Computed values

Crystal, Symmetry, Theory, Result
B2SeS2, I41md, r2SCAN, mean phonon frequency (B) 596 cm-1; mean phonon frequency (Se) 161 cm-1; mean phonon frequency (S) 333 cm-1
CH3KO4S, "P2_1/c, monoclinic", r2SCAN+rVV10, mean phonon frequency (K) 127 cm-1; mean phonon frequency (H) 1673 cm-1; mean phonon frequency (C) 716 cm-1; mean phonon frequency (O) 508 cm-1; mean phonon frequency (S) 672 cm-1
Sc1 Se2 Tl1, "R-3m, rhombohedral", r2SCAN+rVV10, mean phonon frequency (Tl) 44 cm-1; mean phonon frequency (Sc) 191 cm-1; mean phonon frequency (Se) 131 cm-1
Au1 Cu1 Sn1, "I4/mmm, tetragonal", r2SCAN, mean phonon frequency (Cu) 121 cm-1; mean phonon frequency (Au) 81 cm-1; mean phonon frequency (Sn) 104 cm-1
Ca5Mn4O9, Cm, r2SCAN+U, mean phonon frequency (Ca) 255 cm-1; mean phonon frequency (Mn) 167 cm-1; mean phonon frequency (O) 350 cm-1
Au1 Ga1 O2, "R-3m, rhombohedral", r2SCAN, mean phonon frequency (Au) 105 cm-1; mean phonon frequency (Ga) 232 cm-1; mean phonon frequency (O) 474 cm-1
Sb1 Sc1 Se3, "R3m, rhombohedral", r2SCAN+rVV10, mean phonon frequency (Sc) 199 cm-1; mean phonon frequency (Sb) 103 cm-1; mean phonon frequency (Se) 131 cm-1
Ag2 In1 Mg1, "Fm-3m, cubic", r2SCAN, mean phonon frequency (Mg) 197 cm-1; mean phonon frequency (Ag) 81 cm-1; mean phonon frequency (In) 106 cm-1
CuAl5S8, F-43m, r2SCAN, mean phonon frequency (Cu) 133 cm-1; mean phonon frequency (Al) 291 cm-1; mean phonon frequency (S) 279 cm-1
WAl4, Cm, r2SCAN, mean phonon frequency (W) 148 cm-1; mean phonon frequency (Al) 271 cm-1
F4 O1 W1, "I4, tetragonal", r2SCAN+rVV10, mean phonon frequency (W) 197 cm-1; mean phonon frequency (O) 511 cm-1; mean phonon frequency (F) 348 cm-1
Ca1 Cu3 O12 Ru4, "Im-3, cubic", r2SCAN, mean phonon frequency (Ca) 162 cm-1; mean phonon frequency (Cu) 235 cm-1; mean phonon frequency (Ru) 241 cm-1; mean phonon frequency (O) 435 cm-1
LiZnPSe4, I-4, r2SCAN+rVV10, mean phonon frequency (Li) 325 cm-1; mean phonon frequency (Zn) 145 cm-1; mean phonon frequency (P) 375 cm-1; mean phonon frequency (Se) 141 cm-1
O3 Sc1 Y1, "P6_3cm, hexagonal", r2SCAN, mean phonon frequency (Y) 188 cm-1; mean phonon frequency (Sc) 302 cm-1; mean phonon frequency (O) 415 cm-1
O9 V3 Zr1, "Cc, monoclinic", r2SCAN+U, mean phonon frequency (Zr) 193 cm-1; mean phonon frequency (V) 397 cm-1; mean phonon frequency (O) 400 cm-1
Al3O4F, Cc, r2SCAN, mean phonon frequency (Al) 436 cm-1; mean phonon frequency (O) 543 cm-1; mean phonon frequency (F) 343 cm-1
zinc-blende HgS, -, r2SCAN+rVV10, mean phonon frequency (Hg) 54 cm-1; mean phonon frequency (S) 239 cm-1
scheelite-type PrAsO4, -, r2SCAN, mean phonon frequency (Pr) 143 cm-1; mean phonon frequency (As) 333 cm-1; mean phonon frequency (O) 459 cm-1
Al1 Ga1 N2, "Pmc2_1, orthorhombic", r2SCAN, mean phonon frequency (Ga) 243 cm-1; mean phonon frequency (Al) 436 cm-1; mean phonon frequency (N) 612 cm-1
Mg2ZnBi2, Ibam, r2SCAN+rVV10, mean phonon frequency (Mg) 166 cm-1; mean phonon frequency (Zn) 114 cm-1; mean phonon frequency (Bi) 68 cm-1
BaMo2TeO9, P21, r2SCAN, mean phonon frequency (Ba) 81 cm-1; mean phonon frequency (Mo) 271 cm-1; mean phonon frequency (Te) 177 cm-1; mean phonon frequency (O) 439 cm-1
Mg2 Mn1 Nb1 O6, "P1, triclinic", r2SCAN+U, mean phonon frequency (Mg) 321 cm-1; mean phonon frequency (Mn) 274 cm-1; mean phonon frequency (Nb) 249 cm-1; mean phonon frequency (O) 440 cm-1
CdI2-type VI2, -, r2SCAN+U+rVV10, mean phonon frequency (V) 180 cm-1; mean phonon frequency (I) 91 cm-1
C10H12CdN4O4, "P-1, triclinic", r2SCAN+rVV10, mean phonon frequency (Cd) 119 cm-1; mean phonon frequency (C) 865 cm-1; mean phonon frequency (O) 479 cm-1; mean phonon frequency (N) 761 cm-1; mean phonon frequency (H) 1635 cm-1